- atomic oxygen incorporated interstitially just below the (111)-oriented Rh surface, 1.8 O atoms/nm², lowest-energy site 2.15–4.3 Å below the surface: rev-vdW-DF2 Δr_max (host atoms) 0.30 angstrom, energy penalty for host lattice deformation 1.78 eV
- O at a subsurface interstitial site of the Ni/Si-terminated NiSi(111) surface, axes b < a < c, 1.3 O atoms/nm², most stable site up to 2.15 Å deep: rev-vdW-DF2 (remark: a host atom moved far off its site; metastable, as a structure with a displaced host atom lies over 1 eV lower) Δr_max (host atoms) 1.24 angstrom, energy penalty for host lattice deformation 2.40 eV